r2SCAN predicts that neutral antisite Al on the Zr sublattice (Al_Zr) in AlCuIrZr (space group F-43m) (32-atom supercell) has a density of states within about 0.4 eV of the Fermi level of 0.526 states/eV per atom.
rev-vdW-DF2 gives a neutral missing Mg atom (v_Mg) in Mg2Pt9Ru (space group P4/mmm) (24-atom supercell) a density of states within about 0.4 eV of the Fermi level of 1.030 states/eV per atom.